Computed values

According to r2SCAN+rVV10//rev-vdW-DF2, the elementary step *PtI → *Pt + *I on Pt(111) (remark: this method puts whole depositions too far uphill) has an energy of reaction with all species adsorbed separately of 0.01 eV.
At the r2SCAN+rVV10 level, the reaction O-H* + InCl3 → O-InCl2* + HCl (first ligand exchange) on hydroxylated monoclinic HfO2(-111), with 2.3 terminal OH and 2.3 bridging OH per nm² (1.31 nm² cell) shows a zero-point vibrational energy (ZPVE) correction to the adsorption energy prior to reaction of 0.04 eV and a zero-point contribution to the reaction energy, with reactants and products each at infinite separation of -0.10 eV.
At the r2SCAN on HSE06 geometries level, Ni on Al's site in wurtzite AlN (P63mc) (charge +1, spin 1, about C3v symmetry, nucleus: N with 1 Ni at 1.93 Å and 3 Al at 1.94 Å, 1.93 Å from the atom with the most spin) (remark: may be spin-contaminated; in a test radical the isotropic part was over 25% off the all-electron value) shows a ¹⁴N isotropic hyperfine coupling constant of 1.83 MHz and a ¹⁴N anisotropic hyperfine constant b (A∥ = a + 2b) of -3.36 MHz.
According to B2GP-PLYP-D3(BJ)//ωB97X-D3(BJ), the gas-phase dissociative ionization e⁻ + Pt(NH2)(acac) → Pt(acac) + NH2⁺ + 2 e⁻ (acac: acetylacetonato) (remark: not checked against measurements) has a thermodynamic threshold energy at 0 K of 14.75 eV.
At the HSE06 level, tetragonal (P42/nmc) Hf0.25Zr0.75O2:Sc with Sc at a cation-site fraction of 12.5% and compensating V_O at an O-site fraction of 3.12% (stress-free, Zr21Hf7Sc4O62 SQS supercell, one configuration) (remark: not checked against measurements) shows a smallest pseudocubic lattice constant of 5.067 angstrom, an intermediate pseudo-cubic cell parameter of 5.069 angstrom and a pseudocubic long-axis length of 5.137 angstrom.
According to rev-vdW-DF2 with spin-orbit coupling, monolayer GaSe-type AlSe on a polar monolayer of α-In2Se3-type Ga2Se3 (1×1 on 1×1 cells, the polar layer strained to fit, the polar layer's dipole towards GaSe-type AlSe, which lies on its fourfold side) (remark: not checked against measurements) has a valence band maximum at 0.28 of the way from Γ to M relative to the upper vacuum level of -4.898 eV, a wavefunction weight on layer 1 from the bottom at the valence band edge E_v of 100 %, a wavefunction weight on layer 2 from the bottom at the valence band edge E_v of 0.00 %, a CBM at M vs. vacuum (top surface) of -4.127 eV, a contribution of layer 1 from the bottom to the conduction band minimum of 42 % and a contribution of layer 2 from the bottom to the conduction band minimum of 58 %.
At the r²SCAN level, an O atom (bonded to 1 In, 1 Ga and 2 Zn; 3.10 Å from the defect) at an O vacancy holding one H (charge +1; as H on metal; the missing O was bonded to 1 Ga and 3 Zn; nearest metals Ga at 1.7 Å, Zn at 2.0 Å, Zn at 2.1 Å, Zn at 2.6 Å and Zn at 3.4 Å) in amorphous In-Ga-Zn oxide (In:Ga:Zn = 1:3:6) (remark: not checked against measurements; a learned potential made the glass; without the cell's charged background, about 0.2 eV higher per unit of positive charge; with the core hole its sign may differ) shows an initial-state chemical shift of the O 1s binding energy from its mean in the defect-free film of -0.12 eV and an initial-state O 1s core-level binding energy shift relative to the same atom in the defect-free structure of -0.10 eV.
According to HSE06, a Si vacancy near the Si3N4/Si(001) interface (1.2 Å from interface 1 into the Si, bonds to 2 N and 2 Si) (remark: one site in one model; the defect moves or rebonds away from this site; includes a wider rearrangement of the stack; its rebonding leaves an atom further out short of a bond; this method missed its lab check) has an effective correlation energy U_eff at charge state -1 of 0.57 eV.
According to HSE06, interstitial Pt in InAl3As4 (P-43m) (an ordered alloy) (remark: a lower state may be missing; this method missed its lab check) has an upper limit of the stable charge-state range of 1 e.
According to RPBE, Bi at the coincidence interface of Cu(111) with cubic (3C) SiC(111) terminated by Si (solute coverage 1 atom per 0.72 nm², 13:9 coincidence cell, 13.9° rotation, SiC strained -1.4% and -1.4%) (remark: the same calculation in r2SCAN missed its lab check; an idealized interface, with no sites tried inside the SiC; the conductor would break within itself first; includes a transfer of charge that parted faces wouldn't have) has a Rice-Wang strengthening energy per solute atom (positive = strengthening, negative = embrittling), solute remaining on the SiC surface of -3.18 eV.
According to HSE06 on r2SCAN geometries, an O atom (bonded to 1 Ga and 3 Zn; 3.06 Å from the defect) at an O vacancy holding two H (charge 0; as two H on metals; the missing O was bonded to 2 In, 1 Ga and 1 Zn; nearest metals In at 2.0 Å, In at 2.2 Å, Ga at 2.3 Å, Zn at 2.8 Å and Ga at 3.3 Å) in a-In–Ga–Zn–O with cation ratio In:Ga:Zn = 3:1:2 (remark: such values missed their lab check; a learned potential made the glass; includes a lasting rearrangement of the glass) has a nuclear quadrupole coupling constant C_Q of ¹⁷O of -2.72 MHz.
At the r2SCAN+rVV10 level, a single W adatom on two layers of pseudomorphic Pt on Ir(111) (remark: this method missed its lab check on metal adatoms; the added element's arrangement is assumed) shows an E_ads (vs. isolated atom, negative = bound) of -5.320 eV.